Within GGA-PBE, GeBiSbTe4 (space group C2/m) (-1% biaxial strain in the (001) plane) is found to have an E_strain of 1.611 meV per atom and an average in-plane normal stress (+ tensile, − compressive) of -0.732 GPa.
Within r2SCAN0+D4, Sb2S3 (space group R-3m) (-1% (0001) biaxial strain) (remark: doubtful: it includes the strain energy of another functional's geometry) is found to have an E_strain of -0.262 meV per atom.
Within GGA-PBEsol, tetragonal PbTiO3 (space group P4mm) (+3% biaxial strain in the (001) plane, other dimensions held) is found to have an E_strain of 21.47 meV per atom and an average in-plane normal stress (+ tensile, − compressive) of 8.813 GPa.
Within PET-OMAD-S (machine-learned potential), anatase TiO2 (space group I4_1/amd) (+1.5% (100) biaxial strain) is found to have an E_strain of 4.421 meV per atom and an average in-plane normal stress (+ tensile, − compressive) of 4.043 GPa.
Within MACE-MPA-0 (machine-learned potential), Zr2Al3C4 (space group P6_3/mmc) (uniaxial ε_[11-20] = +2%, ε_⊥ = 0) is found to have an E_strain of 5.758 meV per atom and a longitudinal stress in uniaxial tension (+) or compression (−) of 7.355 GPa.
SnGeO4 (space group Cmmm) (-1.2% uniaxial strain along [010]) was studied in PBE+D3, where its E_strain equals 1.817 meV per atom and its longitudinal stress in uniaxial tension (+) or compression (−) equals -4.415 GPa.
ordered Ge0.25Si0.75O2 (space group C2) (+0.8% (001) biaxial strain) was studied in rigid-ion Morse (force field), where its E_strain equals 0.220 meV per atom and its average in-plane normal stress (+ tensile, − compressive) equals 0.288 GPa.
Within GGA-PBEsol, tetragonal LaOF (under uniaxial strain of -3.6% in the [110] direction) is found to have an E_strain of 12.35 meV per atom and a longitudinal stress in uniaxial tension (+) or compression (−) of -6.753 GPa.
ZrO2 (space group P4_2/nmc) (under uniaxial strain of -1.6% in the [100] direction) was studied in GGA-PBEsol, where its E_strain equals 2.249 meV per atom and its longitudinal stress in uniaxial tension (+) or compression (−) equals -3.891 GPa.
Ni4N (space group P-43m) (-1% (001) biaxial strain) was studied in PET-OMAD-S (machine-learned potential), where its E_strain equals 0.417 meV per atom and its average in-plane normal stress (+ tensile, − compressive) equals -0.573 GPa.
LaLuAl2O6 (space group R3) (+0.5% (0001) biaxial strain) was studied in CHGNet 0.3.0 (machine-learned potential), where its E_strain equals 0.632 meV per atom and its average in-plane normal stress (+ tensile, − compressive) equals 1.888 GPa.
Pd3HgCd3Sn (space group Pm) (+2% biaxial strain in (100), no Poisson relaxation) was studied in GGA-PBE (remark: doubtful), where its E_strain equals 8.014 meV per atom.